HSE06@PBE predicts that HfZrO4 (HZO) (No. 65) (+2.25% shear strain between [100] and [010]) has a calculated lowest direct band-gap energy E_dir of 5.549 eV.